Crystal; Case; Theory; Remark; Bader charge of the reacting Si atom at the transition state [e]; Bader charge of the reacting O atom at the transition state [e]; Bader charge of the reacting Hf atom at the transition state [e]; Bader charge of the reacting N atom at the transition state [e]
methylated amorphous SiO2 (a model of SiOCH), with 2.8 Si-CH3 and 1.4 OH per nm²; "reaction [C2H3O2]* + Hf(NMe2)4 → NMe2* + [C2H3O2]Hf(NMe2)3 (Hf(NMe2)4 = tetrakis(dimethylamido)hafnium) at a full inhibitor layer of acetic acid (bound by AcOH + OH* → C2H3O2* + H2O; 0.7 per nm²), 1.45 nm² cell"; r²SCAN+rVV10; "an unconfirmed saddle; one patch of a glass that a learned potential made; the slab may have a lower form"; 3.31; -1.41; 2.43; -1.26
non-crystalline Si₃N₄ with 4.3 surface NH₂ and 4.3 surface NH per square nanometer; "reaction [CH3O3S]* + Hf(NMe2)4 → NMe2* + [CH3O3S]Hf(NMe2)3 (Hf(NMe2)4 = tetrakis(dimethylamido)hafnium) at a full inhibitor layer of methanesulfonic acid (bound by MeSO3H + NH2* → CH3SO3* + NH3; 3.4 per nm²), less one molecule per cell,, 1.16 nm² supercell"; r²SCAN+rVV10; "an unconfirmed saddle; one patch of a glass that a learned potential made; the slab has a lower form"; 3.11; -1.45; 2.53; -1.38